Computed values

W<sub>i</sub> in cubic ordered AlSb<sub>0.125</sub>As<sub>0.875</sub> (F-43m) (an ordered alloy) was studied in DFT-HSE06, where its d<sub>NN</sub>(W–Al) at q = +2 equals 2.63 angstrom, its d<sub>NN</sub>(W–Al) at q = +1 equals 2.57 angstrom and its d<sub>NN</sub>(W–Al) at q = 0 equals 2.57 angstrom.